[vdW-DF2] indium nickel oxide (InNiO3) [R3c, no. 161], Co at the Ni position (CoNi), 1 out of 8 (remark: doubtful: it includes the strain energy of another functional's geometry): substitution energy = -0.47 eV
[DFT-r2SCAN] Al1 As1 In3 Sb3 [Amm2, no. 38], Si at the Al position (SiAl), 1 out of 4: substitution energy = 1.61 eV
[optB88-vdW] S1 Te7 W4 [P1, no. 1], Ta at the W position (TaW) (site 1 of 4), 1 out of 8: substitution energy = -1.07 eV
[DFT-PBEsol] SrNi2Zn3 [P6/mmm], Pd substituting for Ni, 1 in 12: substitution energy = -0.79 eV
[DFT (LDA)] γ-Ni, substitutional Ga (GaNi), 1 out of 27: substitution energy = -1.23 eV
[PET-OMAD-S (machine-learned potential)] MAX-phase Ti2GaN, Ge at the Ga position (GeGa), 1 out of 8: substitution energy = -0.17 eV
[DFT-r2SCAN] Ti2Co3Si [P63/mmc], Hf substituting for Ti, 1 in 12: substitution energy = -0.03 eV
[DFT-PBEsol] intermetallic Au4AgIn3Bi2 [P3m1, no. 156], Sn at the Bi position (SnBi) (11-fold site), 1 out of 6: substitution energy = -0.26 eV